{"formula": "trigonal Mg1 P2 Zn2", "sg": "P-3m1", "case": "(11-20) face, thickness t = 7.8 Å", "xc": "r²SCAN", "VBM depth below vacuum [eV]": 4.82}
{"formula": "InAl3N2P2", "sg": "P3m1", "case": "(11-20) surface, 8.8 Å film", "xc": "SOGGA", "VBM depth below vacuum [eV]": 4.66}
{"formula": "SiSn", "sg": "P4322", "case": "(001) surface, 8.9 Å film, hydrogen-capped", "xc": "vdW-DF-cx", "VBM depth below vacuum [eV]": 4.96}
{"formula": "trigonal Ca1 Mg5 P4", "sg": "P-3m1", "case": "(11-20) face, thickness t = 8.4 Å", "xc": "HSE", "VBM depth below vacuum [eV]": 4.78}
{"formula": "monoclinic Br1 I2 La1", "sg": "P2_1/m", "case": "(001) face, thickness t = 15.0 Å", "xc": "HSEsol+SOC", "VBM depth below vacuum [eV]": 6.94}
{"formula": "monoclinic Cr1 I3 Rb1", "sg": "C2/m", "case": "(100) face, thickness t = 13.6 Å", "xc": "HSE", "remark": "doubtful: the cell's symmetry or starting geometry may have kept it from a lower structure", "VBM depth below vacuum [eV]": 4.69}
{"formula": "Hf1 S6 Sn2", "case": "2D slab", "xc": "r²SCAN", "VBM depth below vacuum [eV]": 7.21}
{"formula": "Na3ScF6", "sg": "P21/c", "case": "(001) surface, 8.1 Å film", "xc": "GGA-PBEsol", "VBM depth below vacuum [eV]": 7.57}
{"formula": "SnPtSe4", "sg": "C2/m", "case": "sheet, 1 layer", "xc": "HSE", "VBM depth below vacuum [eV]": 6.05}
{"formula": "monoclinic Hf1 O6 Pb1 Sr2", "sg": "P2_1/c", "case": "(010) face, thickness t = 5.9 Å", "xc": "HSE", "VBM depth below vacuum [eV]": 6.05}
{"formula": "monoclinic Be2 Hg1 S6 Zn3", "sg": "C2", "case": "(100) face, thickness t = 5.6 Å", "xc": "LDA", "VBM depth below vacuum [eV]": 6.23}
{"formula": "tetragonal Hg2 S1 Te1", "sg": "I-42d", "case": "(110) face, thickness t = 8.8 Å", "xc": "HSE", "VBM depth below vacuum [eV]": 5.67}
{"formula": "rhombohedral O6 S2 Sr1", "sg": "R3", "case": "2D slab, 1 monolayer", "xc": "GGA-PBEsol", "VBM depth below vacuum [eV]": 8.20}
{"formula": "orthorhombic Mg1 Nb2 S4", "sg": "Pnnm", "case": "(100) face, thickness t = 5.7 Å", "xc": "HSE", "VBM depth below vacuum [eV]": 4.44}
{"formula": "monoclinic Ca1 Cu1 La1 Te3", "sg": "P2_1/m", "case": "(010) face, thickness t = 8.6 Å", "xc": "r²SCAN", "VBM depth below vacuum [eV]": 4.72}
{"formula": "monoclinic Nd1 S6 Y3", "sg": "P2_1/m", "case": "(001) face, thickness t = 10.6 Å", "xc": "r²SCAN", "VBM depth below vacuum [eV]": 5.50}